Simulation summary

r2SCAN+rVV10 predicts that SrAl2Se4 in Ama2 has a volume of 26.6 Å³/atom.

r2SCAN+U gives Na4FeOF4 in P21/m a net moment of 0.00 μB/atom.

r²SCAN gives Li2CuP in P63/mmc a density of 3.37 g/cm³, an energy above competing phases of -56 meV/atom, a cohesive energy of 3.24 eV/atom and a states at Fermi level of 0.09 per eV per atom.

r²SCAN predicts that potassium chromite in I-42d has a calculated band gap of 0.00 eV.